NbSiSb(101) surface (P4/nmm) (top layer Sb, then Si) was studied in DFT (r2SCAN), where its direction-averaged surface stress (tensile positive) equals 1.8 N/m.
Within DFT (r2SCAN), NaTmS₂(0001) surface (R3̄m) (top layer a half-occupied layer of Na, then S) is found to have a direction-averaged surface stress (tensile positive) of -0.5 N/m.
Within r²SCAN+rVV10, the (100) surface of HfTe3 (P21/m) (ending in Te over Hf) is found to have a direction-averaged surface stress (tensile positive) of -0.1 N/m.
Within DFT (r2SCAN), SmRu₂B₂(001) surface (Fddd) (top layer Ru, then SmB₂) is found to have a direction-averaged surface stress (tensile positive) of 0.8 N/m.
Within DFT (r2SCAN), CuZn₂AlS₄(101) surface (I4̄2m) (top layer a half-occupied layer of Cu, then S) is found to have a direction-averaged surface stress (tensile positive) of -0.3 N/m.
The (100) surface of CuGa2AsSe2 (I-4m2) (ending in CuGa2AsSe2 over CuGa2AsSe2) was studied in DFT (r2SCAN), where its direction-averaged surface stress (tensile positive) equals 0.5 N/m.
Within DFT (r2SCAN), Ti₂MoC₃(010) surface (Pnma) (top layer Ti₂MoC₃, then Ti₂MoC₃) is found to have a direction-averaged surface stress (tensile positive) of 4.4 N/m.
BiSbSe₃(001) surface (Pnma) (top layer Se, then Sb) was studied in r²SCAN+rVV10, where its direction-averaged surface stress (tensile positive) equals 0.2 N/m.
Within DFT (r2SCAN), Tl₂TiF₆(011̄1) surface (P3̄m1) (top layer 2 F, then F) is found to have a direction-averaged surface stress (tensile positive) of 0.3 N/m.
Within r²SCAN+rVV10, the (103) surface of Ca2SnSe3 (Immm) (ending in Ca2SnSe3 over Ca2SnSe3) is found to have a direction-averaged surface stress (tensile positive) of 0.6 N/m.
Within DFT (r2SCAN), LaPdP(0001) surface (P6₃/mmc) (top layer a half-occupied layer of La, then PdP) is found to have a direction-averaged surface stress (tensile positive) of 0.6 N/m.
Within DFT (r2SCAN), the (10-1) surface of Sr2Cu2ZrSe5 (C2/m) (ending in Cu over Se) is found to have a direction-averaged surface stress (tensile positive) of 0.2 N/m.
V₂Pd₃(101) surface (I4/mmm) (top layer a half-occupied layer of Pd, then Pd and V) was studied in DFT (r2SCAN), where its direction-averaged surface stress (tensile positive) equals 1.2 N/m.
Within r²SCAN+rVV10, BaAu₂SbAs(100) surface (P2₁/m) (top layer Au, then BaAuAs) is found to have a direction-averaged surface stress (tensile positive) of 1.2 N/m.
Cs₂KTiF₆(101) surface (Immm) (top layer a half-occupied layer of K, then Cs) was studied in r²SCAN+U (remark: The ionisation energy lies outside the usual range, so it may be wrong), where its direction-averaged surface stress (tensile positive) equals 0.3 N/m.
Within DFT (r2SCAN), Ba₃Sb₂O₆(001) surface (P1̄) (top layer Ba, then Sb) is found to have a direction-averaged surface stress (tensile positive) of -0.1 N/m.